| Compound | Theory | Energy change from the start [eV] |
|---|---|---|
| Si: the Si(001) surface with 1 Al and 3 N added, structure afe712 | PBEsol | -4.05 |